First-principles data

Calculations on a neutral S vacancy (site 3 of 3) in a sheet of Sn3SiS8 (24-atom cell) with HSE06@PBE (remark: doubtful) yield a VBM depth below vacuum of 6.1 eV.
With PBEsol+D3(BJ), we obtain for a (100)-oriented surface of ordered Ga<sub>0.6</sub>Al<sub>0.4</sub>P<sub>0.4</sub>As<sub>0.6</sub> [Imm2] (film 8.0 angstroms in thickness) a VBM depth below vacuum of 5.3 eV.
With PW91, we obtain for a (11-20)-oriented surface of ZnSiN<sub>2</sub> [P3m1] (film 6.1 angstroms in thickness) a VBM depth below vacuum of 5.4 eV.
Calculations on a (010)-oriented surface of InAl<sub>2</sub>PAs<sub>2</sub> [Cm] (film 6.1 angstroms in thickness) with HSE06@PBE yield a VBM depth below vacuum of 5.7 eV.
With DFT-LDA, we obtain for an atomically thin sheet of alpha-PtO<sub>2</sub> [P-3m1] (N = 4 layers) a VBM depth below vacuum of 7.1 eV.
With GGA-PBE, we obtain for a (100)-oriented surface of Ge<sub>2</sub>Si<sub>5</sub>C [I-4] (film 10.5 angstroms in thickness) a VBM depth below vacuum of 4.8 eV.
With r2SCAN meta-GGA, we obtain for an atomically thin sheet of HfSSe [P2<sub>1</sub>/m] (N = 2 layers) a VBM depth below vacuum of 6.1 eV.
With GGA-PBEsol, we obtain for a (010)-oriented surface of MgCd<sub>2</sub>C<sub>3</sub>N<sub>6</sub> [C2/m] (film 10.3 angstroms in thickness) a VBM depth below vacuum of 5.0 eV.
With DFT-LDA, we obtain for an atomically thin sheet of ordered In<sub>0.5</sub>Ga<sub>0.5</sub>Se<sub>0.5</sub>Te<sub>0.5</sub> [P3m1] (N = 2 layers) (remark: doubtful) a VBM depth below vacuum of 5.6 eV.
With PBE+D3(BJ), we obtain for a sheet of WMoS2Te2 [Cm] (1 layer) (remark: doubtful) a VBM depth below vacuum of 5.8 eV.
Calculations on an atomically thin sheet of ordered In<sub>0.5</sub>Al<sub>0.5</sub>Se with GGA-PBEsol (remark: doubtful) yield a VBM depth below vacuum of 6.0 eV.
Calculations on an atomically thin sheet of PbSe [Cmcm] (N = 3 layers) with rev-vdW-DF2 yield a VBM depth below vacuum of 4.6 eV.